Formula & Symmetry & Functional & Hole mass (harmonic mean over directions) [m_e] \\
\hline
NaIn$_2$Br$_3$ & Immm, no. 71 & r²SCAN+rVV10 & 0.568 \\
ScBiV$_2$O$_8$ & I$\bar{4}$m2, no. 119 & SG4 & 1.085 \\
Rb$_2$CaMgBi$_2$ & P$\bar{4}$m2, no. 115 & r2SCAN & 0.750 \\
MgZn$_5$S$_3$Se$_3$ & P3m1, no. 156 & PBEsol+U & 0.395 \\